DFT results

[PET-OMat-S+D3(BJ) (machine-learned potential)] CdMg2Cl6 in C2/m, no. 12: lowest Γ-point phonon frequency excluding acoustic modes (imaginary reported as negative) = 52.54 cm⁻¹